First-principles data

| compound | system | functional | remark | base-10 logarithm of the per-site net rate in s⁻¹ at 150 °C, assuming no competing reactions | base-10 logarithm of the per-site net rate in s⁻¹ at 250 °C, assuming no competing reactions | base-10 logarithm of the per-site net rate in s⁻¹ at 350 °C, assuming no competing reactions |
|---|---|---|---|---|---|---|
| dried a-SiO2 with strained, exposed Si sites and 1.4 free OH/nm² | reaction O-H* + Ru(tmm)(CO)3 → O-Ru(CO)3(tmm·H)* (Ru(tmm)(CO)3 = tricarbonyl(trimethylenemethane)ruthenium) at a full inhibitor layer of aniline (bound by aniline → C6H6N* + H*; 1.4 per nm²), less one molecule per cell,, 1.45 nm² surface unit cell, gas-phase pressure of 10 Pa | transition-state theory on ωB97M-V//r2SCAN+rVV10 | not checked against measurements; one patch of a glass that a learned potential made; the product can fall back, so it assumes a further step that takes 1 s; the slab has a lower form; with estimated vibrations | -8.4 | -7.0 | -6.6 |